First-principles data

| Formula | Symmetry | Functional | Isochoric specific heat at 298 K [J/(g K)] |
|---|---|---|---|
| γ-sodium metaaluminate | - | DFT-r2SCAN | 0.875 |
| Pb2CdO2Cl2 | C2/m | r²SCAN+rVV10 | 0.252 |
| GaInSSe3Zn | P1 | r²SCAN+rVV10 | 0.315 |
| CaEuRb2Sb2 | P-4m2 | r²SCAN+rVV10 | 0.242 |